crystal, symmetry, method, mean distance from the V site to its first shell of neighbours [Å]
monoclinic Mo4STe9V, Cm, r2SCAN+rVV10, 2.209